Calculations on BaCaMg₁₀ (space group Pmmm, No. 47) with r2SCAN yield an average Bader volume per Ba atom of 32.8 Å^3, an average Bader volume per Ca atom of 18.9 Å^3 and an average Bader volume per Mg atom of 28.4 Å^3.

Calculations on Rb₂LiVCl₆ (space group C2/m, No. 12) with r2SCAN+U shifted to the HSE06 gap yield a direct absorption edge (α = 1 μm⁻¹) of 3.19 eV, a theoretical absorption onset relative to the band gap of 0.34 eV, a direct absorption edge (α = 10 μm⁻¹) of 4.30 eV, a direct optical absorption coefficient α at λ = 589 nm of 0.00 per μm and a η_max of an ideal 0.5 μm thick solar cell (direct transitions only) of 1.7 %.